Calculated properties

eta-Sn4Au in Ccce by r2SCAN meta-GGA => average Au Bader charge -1.00 e, average Sn Bader charge 0.25 e
GdYScSbO7 in Imma by r2SCAN meta-GGA => average Gd Bader charge 2.20 e, average Y Bader charge 2.27 e, average Sc Bader charge 2.13 e, average Sb Bader charge 3.09 e, average O Bader charge -1.38 e
Ru4Ti3Si in R-3m by r2SCAN meta-GGA => average Ti Bader charge 1.48 e, average Ru Bader charge -1.15 e, average Si Bader charge 0.17 e
Al3AgSc2 in Fmmm by r2SCAN meta-GGA => average Sc Bader charge 1.42 e, average Ag Bader charge -1.90 e, average Al Bader charge -0.31 e